Crystal; System; Theory; Remark; Lower bound on the transition state's imaginary frequency [cm-1]
amorphous Si3N4 with 4.3 NH2 and 4.3 NH per nm²; reaction NH2* + H2S → SH* + NH3 (surface group's replacement), 1.16 nm² supercell; r²SCAN+rVV10; "one patch of a glass that a learned potential made; so low a frequency is only rough"; 140
α-cristobalite SiO2(101) surface with 4.9 single silanol groups/nm²; "reaction O-Sn(NMe2)3* + H2O2 → O-Sn(NMe2)2(OOH)* + HNMe2 (co-reactant's ligand exchange; following O-H* + Sn(NMe2)4 → O-Sn(NMe2)3* + HNMe2; the grafted Sn is bonded to one O of the surface), 1.63 nm² supercell"; r²SCAN+rVV10; -; 457